Calculated properties

Compound  Case  Functional  Remark  Result
amorphous MoO3, OH coverage 4.1 nm⁻² (native MoOx model)  reaction O-H* + Mo(NtBu)2(NMe2)2 → O-Mo(NtBu)2(NMe2)* + HNMe2 (Mo(NtBu)2(NMe2)2 = bis(tert-butylimido)bis(dimethylamido)molybdenum), surface cell area 1.46 nm²  r2SCAN+rVV10  not checked against measurements; one patch of a glass that a learned potential made  reaction energy with the products still adsorbed, referenced to the separated reactants -2.15 eV; reaction energy to the fully separated products, referenced to the separated reactants -1.34 eV; product desorption energy 0.81 eV
bare tungsten(110)  reaction Mo(cht)(CO)3 → C10H7MoO3* + H* (by C-H scission; Mo(cht)(CO)3 = tricarbonyl(cycloheptatriene)molybdenum) at a full inhibitor layer of (dimethylamino)trimethylsilane (bound by SiMe3(NMe2) → SiC5H14N* + ½ H2; 2.0 per nm²), less one molecule per cell,, surface cell area 1.48 nm²  r2SCAN+rVV10  not checked against measurements; other bonds change too  reaction energy with the products still adsorbed, referenced to the separated reactants -6.29 eV
the reaction Al(EtCp)Cl* → AlCl* + (EtCp)* on Al/Ir-terminated IrAl(110)  -  optB88-vdW//rev-vdW-DF2  this method puts whole depositions too far uphill  ΔE of reaction with adsorbates at infinite separation 0.02 eV
amorphous CaMgSi2O6  reaction Si-O + H2O → Si-OH + H-O of one molecule with one Si-O bond, at one 1.61 Å bond picked for a low transition state, with the attacked Si bonded to 4 O, and the leaving O to 1 Si and 3 Ca at angles of 94°, 105° and 136° to the bond  PBE0-D3(BJ) on r2SCAN+rVV10 geometries  the same calculation in r2SCAN+rVV10 missed its lab check on reaction energies; a learned potential made the glass; other bonds change too; the search is unsure in glasses with a metal; the attacked bond doesn't fully break  energy of the product minus that of the free molecule plus the empty glass -0.11 eV